First-principles data

[WC] InS, sheet: wavenumber of the lowest-lying optical phonon at the Brillouin zone centre (negative if imaginary) = 40.62 cm^-1
[PET-OMat-S+D3(BJ) (machine-learned potential)] wurtzite CdSe (P6_3mc), ε_[0001] = +0.5%, uniaxial: wavenumber of the lowest-lying optical phonon at the Brillouin zone centre (negative if imaginary) = 32.72 cm^-1
[MACE-MPA-0 (machine-learned potential)] BaPbP (P-6m2): wavenumber of the lowest-lying optical phonon at the Brillouin zone centre (negative if imaginary) = -28.38 cm^-1
[SevenNet-0 (machine-learned potential)] Ca3O2Se (P-3m1): wavenumber of the lowest-lying optical phonon at the Brillouin zone centre (negative if imaginary) = 103.5 cm^-1